Calculated properties

Calculations on Ag substituting for Pt (site 3 of 4) in Pt4GeSi3 (Pm) (1 in 16) with r²SCAN+rVV10 (remark: doubtful: it includes the strain energy of another functional's geometry) yield a ΔE_sub of 2.10 eV.

With PET-OMat-S+D3(BJ) (machine-learned potential), we obtain for the point defect Zn_Cu in copper silver chloride (CuAg3Cl4) (P-43m, No. 215) (site fraction 1/4) a ΔE_sub of -0.48 eV.

Calculations on a vanadium dopant on a tin site in Sn2Cd2GeO8 (P-1, No. 2) (site fraction 1/4) with DFT-PBEsol (remark: doubtful: it relaxed to a cell whose proportions differ from the given one's by over 8%) yield a ΔE_sub of -2.39 eV.

Calculations on Bi substituting for Ti (site 1 of 2) in HfWTi2O8 (Pmm2) (1 in 4) with DFT (r2SCAN) (remark: doubtful: it includes the strain energy of another functional's geometry) yield a ΔE_sub of 5.50 eV.

Calculations on Si substituting for As (site 1 of 2) in Ga2Al2As3Sb (C2) (1 in 12) with DFT-PBEsol yield a ΔE_sub of 1.45 eV.

Calculations on B substituting for C (site 1 of 3) in ZrTa5C6 (P-3m1) (1 in 24) with DFT-PBEsol yield a ΔE_sub of 0.08 eV.

With DFT (r2SCAN), we obtain for the point defect Bi_Si in TiSiO4 (titanium orthosilicate) (F-43m, No. 216) (site fraction 1/4) (remark: doubtful: it includes the strain energy of another functional's geometry) a ΔE_sub of 7.58 eV.

Calculations on a vanadium dopant on a titanium site (site 2 of 2) in hafnium titanium silicide (HfTi3Si8) (C222, No. 21) (site fraction 1/6) with DFT (LDA) yield a ΔE_sub of 0.42 eV.

Calculations on the point defect Bi_Mg in diopside (calcium magnesium metasilicate) (C2/c, No. 15) (site fraction 1/4) with SevenNet-0+D3(BJ) (machine-learned potential) yield a ΔE_sub of 5.97 eV.

Calculations on W substituting for Na in NaSn5 (P-421m) (1 in 4) with DFT (LDA) (remark: doubtful: it includes the strain energy of another functional's geometry) yield a ΔE_sub of 4.82 eV.

Calculations on the point defect Sr_Ba in Fe2BaPAs (I4mm, No. 107) (site fraction 1/5) with PET-OMAD-S (machine-learned potential) yield a ΔE_sub of 0.10 eV.

With SevenNet-0 (machine-learned potential), we obtain for the point defect N_O (site 3 of 3) in Ta2O5 (tantalum pentoxide) (Cmmm, No. 65) (site fraction 1/20) a ΔE_sub of 4.48 eV.